Simulation summary

wurtzite Al0.67Sc0.33N with Ga on 16.7% of the cation sites, (0001) film at +3% biaxial strain, one quasi-random Al24Sc16Ga8N48 cell, uniform polarization reversal through the layered hexagonal structure | r²SCAN+rVV10 | ferroelectric polarization P$_s$ along c, half of the total reversal 2P_s 90.9 μC cm⁻² | mean anion shift relative to the cation sublattice 0.857 Å | effective anion charge averaged over the switching path -3.15 e
wurtzite-type Al$_{0.75}$Sc$_{0.25}$N doped with zinc on 2.08% of the cation sites and oxygen on 2.08% of the anion sites, zero pressure, single Al$_{35}$Sc$_{12}$ZnN$_{47}$O SQS realization, uniform (no nucleation or domain walls) switching through the layered hexagonal structure | GGA-PBEsol | ferroelectric polarization P$_s$ along c, half of the total reversal 2P_s 116.1 μC cm⁻²
Ga-doped wurtzite Al$_{0.75}$Sc$_{0.25}$N with Ga on 16.7% of cation sites, uniform switching path through layered-hexagonal, (0001) film, ε$_{biax}$ = -1%, one quasirandom Al$_{28}$Sc$_{12}$Ga$_8$N$_{48}$ cell | DFT-LDA | ferroelectric polarization P$_s$ along c, half of the total reversal 2P_s 125.9 μC cm⁻²
B-doped wurtzite GaN with B on 4.17% of cation sites, uniform switching path through layered-hexagonal, (0001) film, ε$_{biax}$ = +1%, one quasirandom Ga$_{46}$B$_2$N$_{48}$ cell | DFT-LDA | ferroelectric polarization P$_s$ along c, half of the total reversal 2P_s 135.0 μC cm⁻²
Mg-substituted wurtzite GaN, 6.25% on cation sites, with 2.08% of N sites vacant to compensate, zero pressure, single Ga$_{45}$Mg$_3$N$_{47}$ SQS realization, uniform (no nucleation or domain walls) switching through the layered hexagonal structure | r²SCAN | ferroelectric polarization P$_s$ along c, half of the total reversal 2P_s 129.2 μC cm⁻²
Y-doped wurtzite Al$_{0.75}$Sc$_{0.25}$N with Y on 8.33% of cation sites, uniform switching path through layered-hexagonal, (0001) film, ε$_{biax}$ = -3%, one quasirandom Al$_{32}$Sc$_{12}$Y$_4$N$_{48}$ cell | DFT-LDA | ferroelectric polarization P$_s$ along c, half of the total reversal 2P_s 127.6 μC cm⁻²
Sc-doped wurtzite GaN with Sc on 33.3% of cation sites, uniform switching path through layered-hexagonal, (0001) film, ε$_{biax}$ = +3%, one quasirandom Ga$_{32}$Sc$_{16}$N$_{48}$ cell | r²SCAN | ferroelectric polarization P$_s$ along c, half of the total reversal 2P_s 100.4 μC cm⁻²
Y-doped wurtzite Al$_{0.67}$Sc$_{0.33}$N with Y on 8.33% of cation sites, uniform switching path through layered-hexagonal, (0001) film, ε$_{biax}$ = -2%, one quasirandom Al$_{28}$Sc$_{16}$Y$_4$N$_{48}$ cell | DFT-LDA | ferroelectric polarization P$_s$ along c, half of the total reversal 2P_s 113.8 μC cm⁻²
wurtzite Ga0.75Sc0.25N with Y on 16.7% of the cation sites, stress-free, one quasi-random Ga28Sc12Y8N48 cell, uniform polarization reversal through the layered hexagonal structure | GGA-PBEsol | ferroelectric polarization P$_s$ along c, half of the total reversal 2P_s 103.2 μC cm⁻²
B-doped wurtzite Al$_{0.75}$Sc$_{0.25}$N with B on 4.17% of cation sites, zero pressure, single Al$_{34}$Sc$_{12}$B$_2$N$_{48}$ SQS realization, uniform (no nucleation or domain walls) switching through the layered hexagonal structure | r²SCAN+rVV10 | ferroelectric polarization P$_s$ along c, half of the total reversal 2P_s 117.2 μC cm⁻² | mean anion shift relative to the cation sublattice 1.069 Å | effective anion charge averaged over the switching path -3.01 e
polar orthorhombic (Pca21) HfO2 with Y on 12.5% of the cation sites and compensating vacancies on 3.12% of the O sites, stress-free, one quasi-random Hf28Y4O62 cell, uniform polarization reversal through the tetragonal structure | r²SCAN+rVV10 | ferroelectric polarization P$_s$ along c, half of the total reversal 2P_s 37.4 μC cm⁻² | mean anion shift relative to the cation sublattice 0.410 Å | effective anion charge averaged over the switching path -1.99 e
Sc-doped wurtzite AlN with Sc on 50% of cation sites, uniform switching path through layered-hexagonal, (0001) film, ε$_{biax}$ = +2%, one quasirandom Al$_{24}$Sc$_{24}$N$_{48}$ cell | r²SCAN | ferroelectric polarization P$_s$ along c, half of the total reversal 2P_s 60.6 μC cm⁻²
wurtzite-type Al$_{0.67}$Sc$_{0.33}$N doped with magnesium on 8.33% of the cation sites and oxygen on 8.33% of the anion sites, zero pressure, single Al$_{28}$Sc$_{16}$Mg$_4$N$_{44}$O$_4$ SQS realization, uniform (no nucleation or domain walls) switching through the layered hexagonal structure | r²SCAN | ferroelectric polarization P$_s$ along c, half of the total reversal 2P_s 101.2 μC cm⁻²
Y-doped wurtzite GaN with Y on 16.7% of cation sites, uniform switching path through layered-hexagonal, (0001) film, ε$_{biax}$ = +3%, one quasirandom Ga$_{40}$Y$_8$N$_{48}$ cell | r²SCAN+rVV10 | ferroelectric polarization P$_s$ along c, half of the total reversal 2P_s 107.2 μC cm⁻² | mean anion shift relative to the cation sublattice 1.093 Å | effective anion charge averaged over the switching path -3.11 e
scandium-doped wurtzite AlN (33.3% of cation sites) with dopants filling consecutive basal planes in turn, Al$_{32}$Sc$_{16}$N$_{48}$ cell at zero stress, uniform ferroelectric switching through the h-BN-like structure | r²SCAN | ferroelectric polarization P$_s$ along c, half of the total reversal 2P_s 119.2 μC cm⁻²
B-doped wurtzite AlN with B on 8.33% of cation sites, zero pressure, single Al$_{44}$B$_4$N$_{48}$ SQS realization, uniform (no nucleation or domain walls) switching through the layered hexagonal structure | DFT-LDA | ferroelectric polarization P$_s$ along c, half of the total reversal 2P_s 139.9 μC cm⁻²